Q: What does r2SCAN give for a Ga atom (bonded to 4 O; 3.91 Å from the defect) at interstitial H (charge +1; as a hydroxyl; nearest metals Ga at 2.4 Å, Ga at 2.5 Å, Ga at 2.6 Å, Ga at 2.7 Å and Ga at 3.2 Å) in amorphous Ga2O3 (remark: not checked against measurements; a learned potential made the glass; without the cell's charged background, about 0.2 eV higher per unit of positive charge; with the core hole its sign may differ)?
A: The initial-state Ga 1s core-level shift (CLS) from the mean Ga binding energy in the defect-free film is 0.43 eV and the initial-state Ga 1s core-level binding energy shift relative to the same atom in the defect-free structure is 0.08 eV.

Task: estimate the r2SCAN result for a Ga atom (bonded to 5 O; to 6 O without the defect; 2.31 Å from the defect) at an O vacancy (charge 0; the missing O was bonded to 1 In and 3 Ga; nearest metals Ga at 1.8 Å, Ga at 2.3 Å, Ga at 2.3 Å, In at 2.4 Å and Ga at 3.6 Å) in amorphous-phase InGaZnO4 (remark: not checked against measurements; a learned potential made the glass; it may ionize in a larger cell; with the core hole its sign may differ).
Answer: initial-state Ga 1s core-level shift (CLS) from the mean Ga binding energy in the defect-free film 0.25 eV and initial-state Ga 1s core-level binding energy shift relative to the same atom in the defect-free structure 0.10 eV

Task: estimate the r2SCAN result for a Ga atom (bonded to 4 O; 3.24 Å from the defect) at interstitial H (charge +1; as a hydroxyl; nearest metals In at 2.6 Å, In at 2.6 Å, In at 3.0 Å, Ga at 3.2 Å and In at 3.8 Å) in amorphous In-Ga-Zn oxide (In:Ga:Zn = 3:1:1) (remark: not checked against measurements; a learned potential made the glass; without the cell's charged background, about 0.2 eV higher per unit of positive charge; with the core hole its sign may differ).
Answer: initial-state Ga 1s core-level shift (CLS) from the mean Ga binding energy in the defect-free film 0.07 eV and initial-state Ga 1s core-level binding energy shift relative to the same atom in the defect-free structure 0.02 eV